| Compound | System | Functional | Remark | net Mo loading per cycle at T = 100 °C [atoms/nm²] | net Mo loading per cycle at T = 200 °C [atoms/nm²] |
|---|---|---|---|---|---|
| thermal ALD growth of Mo on the Mo(321) surface by alternating (C5H5)2MoH2 and O2 pulses | doses: 10 Pa for 2 s then 100 Pa for 10 s, with 5 s purges | a mean-field microkinetic model on RPBE//rev-vdW-DF2 (worse than guessing on published processes) | this model missed its lab check; every site acts as a step edge in the model; the precursor already loosens a ligand as it lands; the model has no sink for the precursor's carbon, so any that stays limits growth; saturation is unsure, as dense layers rebuild the surface; no growth of Mo, with solid Mo4O11 favoured; that may be false, as this functional puts deposition too far uphill | 0.00 | 0.00 |